Simulation summary

* W$_2$Mo (P$\bar{3}$m1): GGA-PBEsol density of states within about 0.2 eV of the Fermi level 0.499 states/eV per atom, mean Fermi velocity 7.926 10⁵ m/s
* NbCo (Pm$\bar{3}$m): SCAN density of states within about 0.2 eV of the Fermi level 0.376 states/eV per atom, mean Fermi velocity 5.453 10⁵ m/s, spin polarisation near the Fermi level 21.20 %, largest spin moment on one atom 1.635 μB
* Cs$_2$Mg$_5$Sn$_3$ (I4/mmm): rSCAN (remark: doubtful) density of states within about 0.2 eV of the Fermi level 0.207 states/eV per atom
* CoAgCu$_6$ (P4/mmm), -3% biaxial strain in (001), no Poisson relaxation: GGA-PBE (remark: doubtful) density of states within about 0.2 eV of the Fermi level 0.590 states/eV per atom, mean in-plane stress, positive in tension -10.80 GPa
* VCo$_2$Ge (Fm$\bar{3}$m), pressure: 12 GPa: DFT-LDA density of states within about 0.2 eV of the Fermi level 1.339 states/eV per atom, mean Fermi velocity 1.693 10⁵ m/s, spin polarisation near the Fermi level -16.02 %, largest spin moment on one atom 0.749 μB
* WCrSb2 (P-6m2), on the lattice of WMoSb2: GGA-PBEsol density of states within about 0.2 eV of the Fermi level 0.839 states/eV per atom, mean Fermi velocity 2.270 10⁵ m/s, spin polarisation near the Fermi level 1.67 %, largest spin moment on one atom 2.682 μB
* NbW$_2$S$_6$, 2D sheet, +2.4% uniaxial strain along the shortest lattice vector: MS2 density of states within about 0.2 eV of the Fermi level 0.290 states/eV per atom
* Ti$_2$SiGe (C2/m), (001) in-plane biaxial strain of +2.4%: RPBE density of states within about 0.2 eV of the Fermi level 0.592 states/eV per atom, mean in-plane stress, positive in tension 2.921 GPa
* TaNb4N5 (P-6m2), +0.5% biaxial strain in the (0001) plane: GGA-PBEsol density of states within about 0.2 eV of the Fermi level 0.109 states/eV per atom, energy relative to the unstrained cell 1.185 meV/atom, mean in-plane stress, positive in tension 3.826 GPa
* Mg$_3$Cu$_2$P$_2$S (P4/mmm): optB86b-vdW density of states within about 0.2 eV of the Fermi level 0.429 states/eV per atom
* Mo$_4$S$_3$ (R$\bar{3}$m), lattice parameters set to Mo$_4$Se$_3$ values: DFT-LDA density of states within about 0.2 eV of the Fermi level 0.534 states/eV per atom
* CuCdPI (Pmm2), pressure: 1 GPa: DFT-LDA density of states within about 0.2 eV of the Fermi level 0.452 states/eV per atom, mean Fermi velocity 4.352 10⁵ m/s
* A15 V$_3$Au (Pm$\bar{3}$n): DFT-LDA density of states within about 0.2 eV of the Fermi level 1.767 states/eV per atom
* CdHgAsCl (P3m1): GGA-PBE density of states within about 0.2 eV of the Fermi level 0.162 states/eV per atom, mean Fermi velocity 2.971 10⁵ m/s
* CuBi (Fm$\bar{3}$m): r²SCAN density of states within about 0.2 eV of the Fermi level 0.450 states/eV per atom, mean Fermi velocity 12.28 10⁵ m/s
* Si$_3$CGe$_2$ (Imm2), (001) in-plane biaxial strain of +4.5%: GGA-PBE density of states within about 0.2 eV of the Fermi level 0.082 states/eV per atom
* BiNbSe$_4$ (P$\bar{6}$m2), -3.6% biaxial strain in (0001), no Poisson relaxation: GGA-PBE density of states within about 0.2 eV of the Fermi level 0.844 states/eV per atom
* TaAl$_2$ (Cmmm): GGA-PBEsol density of states within about 0.2 eV of the Fermi level 0.453 states/eV per atom, shear modulus (Hill average) 82.01 GPa, Young's modulus (Hill average) 207.0 GPa
* Hf2P (P-62m), -3% biaxial strain in the (0001) plane: PW91 (remark: doubtful) density of states within about 0.2 eV of the Fermi level 0.476 states/eV per atom
* Cd$_2$BiPTe$_6$ (P31m): DFT-LDA density of states within about 0.2 eV of the Fermi level 0.474 states/eV per atom
* GePb$_3$C$_6$ (R3m): GGA-PBE density of states within about 0.2 eV of the Fermi level 0.194 states/eV per atom
* LiBi (P4/mmm): PW91 density of states within about 0.2 eV of the Fermi level 0.338 states/eV per atom, mean Fermi velocity 12.58 10⁵ m/s
* Fe4N (Pm-3m): r²SCAN density of states within about 0.2 eV of the Fermi level 0.564 states/eV per atom, spin polarisation near the Fermi level -69.25 %, largest spin moment on one atom 3.056 μB [lab value: ordered moment 2.98 μB (fcc, for Fe, 300 K, one of two Fe sublattices)]
* ZrNbCN (P4/mmm): GGA-PBEsol density of states within about 0.2 eV of the Fermi level 0.356 states/eV per atom, mean Fermi velocity 7.905 10⁵ m/s, shear modulus (Hill average) 188.7 GPa, Young's modulus (Hill average) 463.6 GPa, elastic constant C11 491.3 GPa, elastic constant C12 230.9 GPa